DFT results

- CsLiHgF6 [P3m1]: r2SCAN+rVV10 (remark: doubtful: it includes the strain energy of another functional's geometry) formation energy per atom -1.89 eV/atom
- ScCuSe2 [R-3m, #166]: GGA-PBEsol calculated band gap E_g 0.72 eV
- CaYIr2Al [C2]: HSE12s cell volume per atom 20.1 Å³ per atom
- Mn8B3C [P422, #89]: MACE-MPA-0 (machine-learned potential) bulk modulus B_0 233 GPa
- Zr8CuRuRh2 [I4/mmm]: PET-MAD-S 1.6 (machine-learned potential) formation energy per atom -0.44 eV/atom
- W3SSe5 [P3m1, #156]: r2SCAN+rVV10 elastic stiffness coefficient c33 41.96 GPa, elastic stiffness coefficient c44 9.97 GPa, Poisson's ratio (Voigt–Reuss–Hill average) 0.238
- RhSc2AlS6 [R-3, #148]: GGA-PBEsol hole conductivity effective mass (directional harmonic mean) 0.697 m₀, G_Hill 40.13 GPa, Hill-averaged Young's modulus 102.6 GPa, elastic stiffness coefficient c11 127.6 GPa, elastic stiffness coefficient c12 42.84 GPa, elastic stiffness coefficient c13 58.93 GPa
- HfSnS2 [R-3m, #166]: PET-OMat-S (machine-learned potential) bulk modulus B_0 56 GPa
- Be3SO2 [Cmc21]: HSE06+BSE exciton binding energy (lowest direct state) 0.547 eV, first bright exciton energy E_X 6.107 eV, n(589 nm) with excitonic effects 2.174
- HfRu2Si2 [I4/mmm, #139]: GGA-PBEsol lowest ω_opt(Γ) (< 0 if imaginary) 83.09 cm⁻¹
- TlInH2S2 [P-1, #2]: MACE-MPA-0+D3(BJ) (machine-learned potential) (remark: doubtful: it relaxed to a cell whose proportions differ from the given one's by over 8%) cell volume per atom 25.2 Å³ per atom
- CaCu [Cmcm, #63]: HSE DOS near E_F (about ±0.2 eV) 0.455 states/eV per atom, ⟨v_F⟩ 6.144 10⁵ m/s